Formula; Space group; Case; Method; Result
ZrSnO4; Cmmm; -; DFT (PBEsol); magnetization M 0.0 Bohr magnetons per atom
monoclinic tantalum trisulfide; #11; start: PBEsol; G₀W₀@PBEsol; "G0W0 quasiparticle weight at the Fermi level (PBEsol starting point) 0.662; G0W0 band narrowing at the Fermi level (PBEsol starting point) -22 %; width of the occupied bands in PBEsol-based single-shot GW 7.89 eV"
hexagonal zinc(II) selenide; #180; -; strained cells' stresses (r2SCAN+rVV10); longitudinal elastic constant supplied to AMSET 125 GPa
monoclinic ruthenium monophosphide; #14; -; DFT (r2SCAN); E_f -0.6 eV/atom